Calculated properties

With LAK ΔSCF on r²SCAN geometries, we obtain for an In atom (neighbours O at 2.08, 2.13, 2.13 and 2.27 Å; H at 1.84 Å; nearest metal In at 3.31 Å; 1.84 Å from the defect) at an O vacancy holding one H (charge +1; as H on metal; the missing O was bonded to 4 In; nearest metals In at 2.1 Å, In at 2.2 Å, In at 2.3 Å, In at 2.6 Å and In at 3.5 Å) in amorphous In-Ga-Zn oxide (In:Ga:Zn = 10:1:1) (remark: not checked against measurements; a learned potential made the glass; without the cell's charged background, about 0.2 eV higher per unit of positive charge) a core-level In 3d binding-energy shift (relative to its element's mean in the defect-free film) of 0.31 eV.
Calculations on an In atom (with a share of the trapped electrons; neighbours O at 2.09, 2.16, 2.18 and 2.19 Å; nearest metal Ga at 2.88 Å; 1.9 Å from the defect) at an O vacancy (charge 0; the missing O was bonded to 2 In, 1 Ga and 1 Zn; nearest metals Ga at 1.6 Å, In at 1.9 Å, Zn at 2.0 Å, In at 2.3 Å and In at 3.6 Å) in amorphous InGaZnO4 generated with a cooling rate of 270 K/ps with HSE06 ΔSCF on r²SCAN geometries (remark: not checked against measurements; a learned potential made the glass) yield a core-level In 3d binding-energy shift (relative to its element's mean in the defect-free film) of -0.21 eV.
With r²SCAN ΔSCF, we obtain for an In atom (neighbours O at 2.05, 2.06 and 2.21 Å; H at 1.73 Å; nearest metal Ga at 3.05 Å; 1.73 Å from the defect) at interstitial H (charge -1; as H on metal; nearest metals In at 1.7 Å, Zn at 1.9 Å, Ga at 2.3 Å, Ga at 2.9 Å and In at 3.3 Å) in a-In–Ga–Zn–O with cation ratio In:Ga:Zn = 1:3:2 (remark: not checked against measurements; a learned potential made the glass; usually not the lowest form at this charge; without the cell's charged background, about 0.2 eV higher per unit of positive charge) a core-level In 3d binding-energy shift (relative to its element's mean in the defect-free film) of 0.19 eV.
With r²SCAN ΔSCF, we obtain for an In atom (with a share of the trapped electrons; neighbours O at 2.11, 2.19, 2.30 and 2.46 Å; nearest metal In at 2.93 Å; 3.68 Å from the defect) at interstitial H (charge -1; as a hydroxyl; nearest metals Ga at 2.3 Å, In at 2.5 Å, In at 2.7 Å, In at 2.7 Å and In at 2.9 Å) in amorphous indium gallium oxide with an atomic In:Ga ratio of 1:1 (remark: not checked against measurements; a learned potential made the glass; metals trap two of the electrons, and in HSE06 such forms are almost never as stable as charge +1; without the cell's charged background, about 0.2 eV higher per unit of positive charge) a core-level In 3d binding-energy shift (relative to its element's mean in the defect-free film) of -0.61 eV.
Calculations on an In atom (with a share of the trapped electrons; neighbours O at 2.12, 2.16, 2.17, 2.20 and 2.47 Å; nearest metal Ga at 2.77 Å; 3.69 Å from the defect) at an O vacancy holding one H (charge -1; as H on metal; the missing O was bonded to 3 In and 1 Ga; nearest metals In at 2.1 Å, Ga at 2.2 Å, In at 2.5 Å, In at 2.7 Å and In at 3.7 Å) in amorphous In-Ga oxide (In:Ga = 3:1) with r²SCAN ΔSCF (remark: not checked against measurements; a learned potential made the glass; it may ionize in a larger cell; metals trap two of the electrons, and in HSE06 such forms are almost never as stable as charge +1; without the cell's charged background, about 0.2 eV higher per unit of positive charge) yield a core-level In 3d binding-energy shift (relative to its element's mean in the defect-free film) of -0.61 eV.
Calculations on an In atom (neighbours O at 2.07, 2.10, 2.13 and 2.22 Å; H at 1.94 Å; nearest metal In at 3.30 Å; 1.94 Å from the defect) at an O vacancy holding two H (charge +2; as one H on metal and a hydroxyl; the missing O was bonded to 4 In; nearest metals In at 2.0 Å, In at 2.1 Å, In at 2.7 Å, In at 2.8 Å and In at 3.8 Å) in am-In2O3 with HSE06 ΔSCF on r²SCAN geometries (remark: not checked against measurements; a learned potential made the glass; without the cell's charged background, about 0.2 eV higher per unit of positive charge) yield a core-level In 3d binding-energy shift (relative to its element's mean in the defect-free film) of 0.51 eV.
Calculations on an In atom (neighbours O at 2.13, 2.14, 2.18, 2.22 and 2.29 Å; H at 1.91 Å; nearest metal Zn at 3.09 Å; 1.91 Å from the defect) at an O vacancy holding one H (charge +1; as H on metal; the missing O was bonded to 3 In; nearest metals In at 2.0 Å, In at 2.1 Å, In at 2.2 Å, In at 3.2 Å and Ga at 3.6 Å) in a-In–Ga–Zn–O with cation ratio In:Ga:Zn = 3:1:1 with LAK ΔSCF on r²SCAN geometries (remark: not checked against measurements; a learned potential made the glass; without the cell's charged background, about 0.2 eV higher per unit of positive charge) yield a core-level In 3d binding-energy shift (relative to its element's mean in the defect-free film) of 0.09 eV.
With LAK ΔSCF on r²SCAN geometries, we obtain for an In atom (with a share of the trapped electrons; neighbours O at 2.08, 2.17, 2.34 and 2.34 Å; nearest metal In at 2.73 Å; 3.35 Å from the defect) at an O vacancy holding one H (charge -1; as H on metal; the missing O was bonded to 1 Ga and 3 Zn; nearest metals Zn at 1.7 Å, Zn at 1.8 Å, Zn at 2.3 Å, Ga at 2.8 Å and In at 3.5 Å) in a-In–Ga–Zn–O with cation ratio In:Ga:Zn = 1:2:1 (remark: not checked against measurements; a learned potential made the glass; metals trap two of the electrons, and in HSE06 such forms are almost never as stable as charge +1; without the cell's charged background, about 0.2 eV higher per unit of positive charge) a core-level In 3d binding-energy shift (relative to its element's mean in the defect-free film) of -0.53 eV.
With r²SCAN ΔSCF, we obtain for an In atom (neighbours O at 2.12, 2.12, 2.14, 2.16 and 2.18 Å; nearest metal Zn at 3.00 Å) in a-In–Ga–Zn–O with cation ratio In:Ga:Zn = 3:1:2 (pristine, quenched model 7) (remark: not checked against measurements; a learned potential made the glass) a core-level In 3d binding-energy shift (relative to its element's mean in the defect-free film) of -0.05 eV.
With LAK ΔSCF on r²SCAN geometries, we obtain for an In atom (with a share of the trapped electrons; neighbours O at 2.04, 2.14, 2.17 and 2.21 Å; nearest metal In at 3.14 Å; 1.96 Å from the defect) at an O vacancy (charge 0; the missing O was bonded to 4 In; nearest metals In at 1.6 Å, In at 2.0 Å, In at 2.2 Å, In at 2.6 Å and Ga at 3.7 Å) in a-In–Ga–Zn–O with cation ratio In:Ga:Zn = 4:1:1 (remark: not checked against measurements; a learned potential made the glass; it may ionize in a larger cell) a core-level In 3d binding-energy shift (relative to its element's mean in the defect-free film) of -0.48 eV.
With r²SCAN ΔSCF, we obtain for an In atom (neighbours O at 2.06, 2.09, 2.15, 2.18 and 2.34 Å; nearest metal Zn at 3.01 Å) in amorphous In-Ga-Zn oxide (In:Ga:Zn = 3:2:1) (defect-free, quenched sample 2) (remark: not checked against measurements; a learned potential made the glass) a core-level In 3d binding-energy shift (relative to its element's mean in the defect-free film) of 0.26 eV.
Calculations on the metal atom (of those within 4 Å) whose 1s level changes most at interstitial H (charge +1) in a-In–Ga–Zn–O with cation ratio In:Ga:Zn = 2:1:3 with HSE06 ΔSCF on r²SCAN geometries (remark: not checked against measurements; a learned potential made the glass; without the cell's charged background, about 0.2 eV higher per unit of positive charge) yield a core-level In 3d binding-energy shift (relative to its element's mean in the defect-free film, mean over 4 sites where that is In) of 0.14 eV, a core-level In 3d binding-energy shift (relative to its element's mean in the defect-free film, lowest of 4 sites where that is In) of -0.50 eV and a core-level In 3d binding-energy shift (relative to its element's mean in the defect-free film, highest of 4 sites where that is In) of 0.61 eV.
With LAK ΔSCF on r²SCAN geometries, we obtain for an In atom (with a share of the trapped electrons; neighbours O at 2.09, 2.11 and 2.18 Å; nearest metal In at 3.06 Å; 2.81 Å from the defect) at interstitial H (charge -1; as a hydroxyl; nearest metals Zn at 2.5 Å, Zn at 2.6 Å, In at 2.6 Å, In at 2.6 Å and In at 2.8 Å) in amorphous indium zinc oxide with an atomic In:Zn ratio of 2:1 (remark: not checked against measurements; a learned potential made the glass; it may ionize in a larger cell; metals trap two of the electrons, and in HSE06 such forms are almost never as stable as charge +1; includes a lasting rearrangement of the glass; without the cell's charged background, about 0.2 eV higher per unit of positive charge) a core-level In 3d binding-energy shift (relative to its element's mean in the defect-free film) of -0.16 eV.